First-principles data

| crystal | space group | theory | formation energy [eV per atom] |
|---|---|---|---|
| C₈H₈CdN₄S₂ | C2/c | r2SCAN+rVV10 | -0.1 |
| RbBeTiTe3 | P21/m | r2SCAN+rVV10 | -0.8 |
| PtGeBi | P2₁3 | r²SCAN | -0.2 |
| Nb₂Se₃S | P6̄m2 | r2SCAN+rVV10 | -1.1 |
| LiFe₂OF₅ | Pc | r2SCAN+U | -2.6 |
| K₃MnO₃ | P2₁/c | r2SCAN+U | -1.7 |
| Tl2Cu(SeO3)2 | C2/m | r2SCAN+U+rVV10 | -0.9 |
| Sc₂PtSi₂ | P4/mbm | r²SCAN | -1.1 |
| Sc₂FeCoGa₄ | Pm | r²SCAN | -0.4 |
| FrRb3H4 | I4/mmm | r2SCAN+rVV10 | -0.3 |
| CeFeGe₃ | I4mm | r²SCAN | -0.4 |
| Fe₂Ni₃Pt₂ | C2/m | r²SCAN | -0.2 |